First-principles data

ordered In0.25Ga0.75As0.75Sb0.25 in R3m, neutral missing Sb atom (VSb), relative to the pure elements, supercell of 32 atoms | BEEF-vdW (remark: doubtful: it includes the strain energy of another functional's geometry) | energy of formation: -0.09 eV
MoRu4Al3 in I4/mmm, neutral missing Mo atom (VMo), relative to the pure elements, supercell of 32 atoms | PET-OMAD-S (machine-learned potential) | energy of formation: 3.96 eV
ordered SnS0.75Se0.5Te0.75 in P3m1, neutral missing Se atom (VSe) (site 2 of 2), relative to the pure elements, supercell of 36 atoms | HSE06+D3(BJ) (remark: doubtful: it includes the strain energy of another functional's geometry) | energy of formation: 1.00 eV
TiTa5Al2C4 in P-3m1, neutral Ta antisite on the Al site (TaAl), relative to the pure elements, supercell of 48 atoms | r2SCAN | energy of formation: 1.26 eV
Ba3Rh2BiO9 in P-3m1, neutral C interstitial (C(i)), relative to the pure elements, supercell of 30 atoms | LDA (remark: doubtful: it includes the strain energy of another functional's geometry) | energy of formation: -1.04 eV
W2VSnS8 in Imm2, neutral missing S atom (Va(S)) (site 4 of 4), relative to the pure elements, supercell of 24 atoms | vdW-DF-cx (remark: doubtful: it includes the strain energy of another functional's geometry) | energy of formation: -0.33 eV
GaAlBP3 in P3m1, neutral B antisite on the P site (BP) (site 2 of 6), relative to the pure elements, supercell of 48 atoms | r2SCAN | energy of formation: 2.92 eV
SbSeCl in P21/m, neutral Se-on-Cl antisite, 24-atom cell, from the pure elements | rVV10 | energy of formation: 1.58 eV